{"compound": "ZnSnSi2O7", "space_group": "C2/c", "system": "substitutional Al on the Zn site (AlZn), 1 out of 4", "method": "HSE", "calculated max. energy gap near EF [eV]": 2.685, "calculated HOMO-LUMO energy gap ΔEHL [eV]": 1.229, "net magnetic moment of the simulation cell (spin only) [μB]": 1, "maximum site-projected spin moment [μB]": 0.225}
{"compound": "Hf2PtAl2", "space_group": "P4/mbm", "system": "neutral Pt interstitial (Pt(i)), 40-site supercell", "method": "GGA-PBEsol", "density of states N(E) averaged over approximately EF ± 0.4 eV [states/eV per atom]": 0.352}
{"compound": "In3AlN2P2", "space_group": "P3m1", "system": "neutral Al-on-P antisite (next to 4 In), 32-atom cell, from the pure elements", "method": "MACE-MPA-0 (machine-learned potential)", "formation energy [eV]": 1.97}
{"compound": "Mn2Ga2Si", "system": "(0001)-oriented slab, thickness: approx. 10 Å, indexing: ordered cell, substitution: Al for outermost Ga", "method": "r²SCAN", "density of states N(E) averaged over approximately EF ± 0.2 eV [states/eV per atom]": 0.498, "near-EF spin polarization [%]": -47.07, "maximum site-projected spin moment [μB]": 3.437}
{"compound": "Hg5O4Br2", "space_group": "Ibam", "system": "substitutional Al on the Hg site (AlHg) (site 1 of 3), 1 out of 20", "method": "SevenNet-l3i5 (machine-learned potential)", "substitution energy E_sub [eV]": -5.54}
{"compound": "NaCaClBr2", "space_group": "Cmcm", "system": "(100) slab, slab thickness = 4.1 Å", "method": "WC", "remark": "doubtful: it includes the strain energy of another functional's geometry", "surface energy [J m⁻²]": 0.27}
{"compound": "trigonal BaSi2", "space_group": "P-3m1", "method": "r2SCAN+D4", "density of states N(E) averaged over approximately EF ± 0.4 eV [states/eV per atom]": 0.283}
{"compound": "Sr2CuSi", "space_group": "R3m", "system": "neutral Sr monovacancy (VSr) (site 2 of 2), 28-site supercell", "method": "r²SCAN", "average outward displacement of the defect's nearest neighbors [Å]": 0.002, "maximum atomic displacement in the host lattice [Å]": 0.069}
{"compound": "Mg4YPt5", "space_group": "P4/mmm", "method": "vdW-DF2", "density of states N(E) averaged over approximately EF ± 0.4 eV [states/eV per atom]": 0.312}
{"compound": "W3B", "space_group": "Cmcm", "system": "neutral B monovacancy (VB), in the boron-rich limit, using a cell of 24 atoms", "method": "BEEF-vdW", "remark": "doubtful: it includes the strain energy of another functional's geometry", "formation energy [eV]": 2.47}
{"compound": "CaGa4O7", "space_group": "C2/c", "system": "substitutional Rh on the Ga site (RhGa) (site 2 of 2), 1 out of 8", "method": "HSE", "calculated HOMO-LUMO energy gap ΔEHL [eV]": 2.463}
{"compound": "Ga2Al3O8", "space_group": "C2/m", "system": "(110) slab, slab thickness = 14.5 Å", "method": "HSEsol", "E_vac − EF [eV]": 7.20}
{"compound": "rock-salt YSe", "space_group": "Fm-3m", "system": "neutral Y interstitial (Y(i)), 32-site supercell", "method": "r²SCAN", "maximum atomic displacement in the host lattice [Å]": 0.919}
{"compound": "Ag2W2O7", "space_group": "P-1", "system": "substitutional Mo on the W site (MoW) (5-fold site), 1 out of 8", "method": "HSE", "calculated max. energy gap near EF [eV]": 3.411, "calculated HOMO-LUMO energy gap ΔEHL [eV]": 3.411}
{"compound": "TlAsTe2", "space_group": "R3m", "method": "HSE03", "calculated band-gap energy [eV]": 0.62, "experiment": "TlAsTe2 (amorphous): optical gap = 0.62 eV (300 K)"}
{"compound": "ordered TiTa0.5Nb1.5", "space_group": "P-1", "system": "(100) slab, slab thickness = 10.4 Å", "method": "r2SCAN+D3(BJ)-ATM", "E_vac − EF [eV]": 3.94}
{"compound": "Fe2RhAu", "system": "(100) film, about 8 Å thick ({110} on the underlying tetragonal axes), with Ni for the outermost Au", "method": "GGA-PBEsol", "calculated band-gap energy [eV]": 0.00}
{"compound": "Ge2N2O", "space_group": "Cm", "system": "substitutional Ag on the Ge site (AgGe), 1 out of 12", "method": "r²SCAN", "substitution energy E_sub [eV]": 7.43}
{"compound": "Fe9AlGa2", "space_group": "P-3m1", "method": "mBEEF", "magnetic moment [μ_B/atom]": 1.81}
{"compound": "Mn6Fe3Co2Ge", "space_group": "Cmmm", "method": "GGA-PBEsol", "magnetic moment [μ_B/atom]": 1.76}
{"compound": "BaNb2O6", "space_group": "C2/m", "system": "neutral Ba interstitial (Ba(i)), 27-site supercell", "method": "r²SCAN", "maximum atomic displacement in the host lattice [Å]": 0.962}
{"compound": "VNi12Ga3", "space_group": "P4/mmm", "system": "Zn substituting for Ni (site 2 of 5), 8.33% Zn", "method": "GGA-PBEsol", "a-axis lattice constant [Å]": 3.585, "lattice constant c [Å]": 13.78, "mean distance between the dopant and its 12 nearest neighbours [Å]": 2.507, "relative change in mean atomic volume [%]": 1.419}
{"compound": "Mg6AuBi2", "space_group": "P-62m", "system": "(10-10) slab, slab thickness = 6.6 Å", "method": "GGA-PBEsol", "remark": "doubtful", "E_vac − EF [eV]": 3.92}
{"compound": "monoclinic wolframite ScNbO4", "system": "substitutional Ni on the Sc site (NiSc), 1 out of 4", "method": "r²SCAN", "calculated HOMO-LUMO energy gap ΔEHL [eV]": 0.522}
{"compound": "Zn7S4Se3", "space_group": "R3m", "method": "r²SCAN", "a-axis lattice constant [Å]": 3.891, "lattice constant c [Å]": 66.96}
{"compound": "Ca2CdAsSb", "space_group": "Cmc21", "method": "r²SCAN", "me* [m0]": 0.16}
{"compound": "Ta4W5", "space_group": "I4/mmm", "method": "GGA-PBEsol", "average volume per atom [Å^3/atom]": 16.4}
{"compound": "UO2", "space_group": "Fm-3m", "system": "Cl substituting for O, 1 in 16", "method": "HSE", "net magnetic moment of the simulation cell (spin only) [μB]": 17, "maximum site-projected spin moment [μB]": 1.740}
{"compound": "Ga4BP5", "space_group": "R3m", "system": "neutral B monovacancy (VB), 40-site supercell", "method": "LDA", "remark": "doubtful: the moment doesn't fit the electron count, so bands are partly filled on this k-mesh", "calculated HOMO-LUMO energy gap ΔEHL [eV]": 0.000}
{"compound": "pyrite-type GeN2", "space_group": "Pa-3", "system": "substitutional Ag on the Ge site (AgGe), 1 out of 16", "method": "GGA-PBEsol", "net magnetic moment of the simulation cell (spin only) [μB]": 1, "maximum site-projected spin moment [μB]": 0.284}
{"compound": "Sr2Pd3Au3Ga2", "space_group": "C2/m", "method": "MACE-MPA-0 (machine-learned potential)", "average volume per atom [Å^3/atom]": 21.6}
{"compound": "B3AlNAsP2", "space_group": "Pm", "method": "HSE", "orientationally averaged effective hole mass (harmonic average) [m0]": 0.287, "E_mix (ref. B3AlNP3 and B3AlNAs3, both Amm2) [meV per atom]": 23.98}